Computed values

hydroxylated α-cristobalite SiO2(101) (4.9 OH/nm², single silanols), etch step (*O)ZrF3 + HF(g) → *OH + ZrF4(g) (HF breaking the last Zr-O back bond; once the site has reacted with 2 HF; Zr in place of the reacting Si atom; the site also has a dative bond to *OH), 1.63 nm² surface cell; HSE06-D3(BJ)//r2SCAN+rVV10 with a ωB97M-V cluster correction (remark: not checked against measurements); adsorption energy before reaction (negative if bound) -0.53 eV; reaction energy (from the separated reactants to the separated products) 1.08 eV; reaction energy (from the separated reactants to the adsorbed products, before desorption) -0.70 eV; desorption energy of the gaseous product 1.78 eV
H-terminated Ge(111) (one H per surface Ge atom), etch step (*Ge)SiF3 + HCl(g) → *GeH + SiClF3(g) (HCl breaking the last Si-Ge back bond), 1.25 nm² surface cell; RPBE//r2SCAN+rVV10 (remark: not checked against measurements); adsorption energy before reaction (negative if bound) 0.05 eV; reaction energy (from the separated reactants to the separated products) -0.66 eV; reaction energy (from the separated reactants to the adsorbed products, before desorption) -0.53 eV; desorption energy of the gaseous product -0.13 eV
Si(111) with one Cl on each top Si atom, etch step (*Si)3SiCl + Br(g) → (*Si)2SiBrCl + *Si• (Br• breaking the Si-Si back bond), 1.15 nm² surface cell; HSE06-D3(BJ)//r2SCAN+rVV10 (remark: not checked against measurements; without the halogen atom's spin-orbit coupling); adsorption energy before reaction (negative if bound) -0.19 eV; reaction energy (from the separated reactants to the product) 0.36 eV